Computed values

Q: What does ωB97X-D3(BJ) give for the protolytic elimination of HCl from W(NH2)3Cl3 + NH3 to form W(NH2)4Cl2 in the gas phase?
A: The reaction entropy at 298 K and 1 bar is 4.0 J/(mol K) and the zero-point contribution to the reaction enthalpy is -8.5 kJ/mol.

Q: What does HSE06 on r2SCAN geometries give for a metal with a share of the trapped electrons at interstitial H (charge -1; with two electrons trapped on metals) in a-InGaZnO4 (cooling rate 3 K/ps) (remark: such values missed their lab check; a learned potential made the glass; some sites may ionize in a larger cell; most sites include a lasting rearrangement of the glass; most sites are probably less stable than at charge +1)?
A: The size of the quadrupole coupling C_Q of ⁷¹Ga (highest of 11 sites where that is Ga) is 29.2 MHz and the scatter (1σ) of the size of the quadrupole coupling C_Q of ⁷¹Ga (over 11 sites where that is Ga) is 6.6 MHz.

Q: What does HISS give for a regular O atom (as a self-trapping site) near the interface of amorphous Al2O3 on amorphous InGaZn4O7 (2.5 Å into the amorphous InGaZn4O7 from interface 2, at a site bonded to 3 In, Fermi level at the VBM of amorphous InGaZn4O7) (remark: one site in one model; not checked against measurements)?
A: The formation energy from the neutral site as built (charge 0) is 0.00 eV.

Task: estimate the HSE06 on r2SCAN geometries result for an O atom (bonded to 2 In and 2 Ga; 3.92 Å from the defect) at interstitial H (charge -1; as H on metal; nearest metals Ga at 1.6 Å, Ga at 1.9 Å, Ga at 2.6 Å, Ga at 2.9 Å and Ga at 3.0 Å) in amorphous In-Ga oxide (In:Ga = 1:5) (remark: such values missed their lab check; a learned potential made the glass; usually not the lowest form at this charge; the sign means little, as η is near 1).
Answer: quadrupole coupling C_Q of ¹⁷O 2.70 MHz

Task: estimate the DFT (LDA) result for the 8-formula-unit perovskite CaTiO3 cell containing 2 Nd in place of Ca and 1 vacant Ca site (energetically lowest arrangement found, zero-stress geometry, Pmm2, pseudocubic a ≤ b ≤ c (a shortest, c longest)) (remark: not checked against measurements).
Answer: lattice constant a 3.768 Å, lattice constant b 3.780 Å, lattice constant c 3.818 Å and volume per formula unit 54.37 Å³

Task: estimate the r2SCAN ΔSCF result for a Ga atom (with a share of the trapped electrons; neighbours O at 1.88, 1.88 and 1.95 Å; nearest metal Ga at 2.43 Å; 2.11 Å from the defect) at an O vacancy holding one H (charge -1; as H on metal; the missing O was bonded to 1 Ga and 3 Zn; nearest metals Zn at 1.9 Å, Zn at 2.0 Å, Ga at 2.1 Å, Zn at 2.7 Å and Ga at 2.8 Å) in amorphous oxide with a metal composition of In:Ga:Zn = 1:3:6 (remark: not checked against measurements; a learned potential made the glass; metals trap two of the electrons, and in HSE06 such forms are almost never as stable as charge +1; without the cell's charged background, about 0.2 eV higher per unit of positive charge).
Answer: core-level Ga 2p binding-energy shift (relative to its element's mean in the defect-free film) -0.42 eV

Q: What does r2SCAN+rVV10 give for the reaction Y(CH3)2* + F* + CH4(g) → Y(CH3)3* + HF(g) at the added Y atom (originally bonded to 6 F) on YF3 (010) with one YF3 unit added (1.66 nm² slab cell) (remark: not checked against measurements)?
A: The reaction energy of the ligand's uptake is 3.26 eV.

Task: estimate the PBEsol ΔSCF on r2SCAN+rVV10 geometries result for an F atom (in C5HF6O2; bonded to C; one of 6 alike) of reacted hexafluoroacetylacetone (enol) (split into C5HF6O2 (on Ta) and H (on Ta)) on bare θ-TaN(0001), ending in Ta (coverage 1.12 per nm²) (remark: not checked against measurements; the surface is metastable, as it has a lower form; other products may be lower).
Answer: core-level F 1s binding-energy shift (relative to F bonded to C in gaseous Hhfac, a mean over 6 such atoms, after adding the adsorbate-free surface's work function) -2.17 eV

Q: What does optB88-vdW//rev-vdW-DF2 give for the reaction Al(acac)Cl* → Al(acac)* + Cl* on Al-terminated NiAl(100) (acac: acetylacetonate) (remark: the same calculation in rev-vdW-DF2 missed its lab check; an earlier saddle may be higher)?
A: The activation barrier from the adsorbed reactant is 0.67 eV.

Q: What does PBEsol on r2SCAN+rVV10 geometries give for a polar o-phase (Pca21) Hf0.5Zr0.5O2 (001) film with 6 layers of metal ions and vacuum on both sides (polar axis c, Hf and Zr in alternating planes, 1×2 cell, with 2 OH⁻ on the positive face and 2 H⁺ on the negative face, doped with 2 Dy for Hf and 1 O vacancy per 53 Å² cell, dopants in the middle layers) (remark: not checked against measurements; includes the doped film's leaving its phase; includes a move of the O vacancy to the surface; sensitive to the arrangement of H; its sign can depend on which middle layer the dopants took)?
A: The change on doping in the vacuum-level step (polarization's positive face minus polarization's negative face) is -2.71 eV.

Q: What does optB86b-vdW on r2SCAN geometries give for iridium replacing zirconium in ZrB2 (P6/mmm) (remark: not checked against measurements; may not be converged with the cell's size)?
A: The solution energy (against bulk Ir and bulk Zr) is 5.42 eV.

Q: What does DFT-HSE06 give for the aluminum–aluminum complex (Al(Si)–Al(Si)) in zircon-type HfSiO4 (lowest-energy configuration for each charge state) (remark: the pair may not be bound; not checked against measurements)?
A: The transition level above valence band (0/-2) is 1.20 eV, the pressure coefficient of the transition level's height above the valence band (0/-2) is 7 meV/GPa and the pressure coefficient of the transition level's depth below the conduction band (0/-2) is 17 meV/GPa.